First-principles data

Compound	Symmetry	Theory	Formation energy [eV/atom]
TaNb2PO10	Pm	r2SCAN	-2.63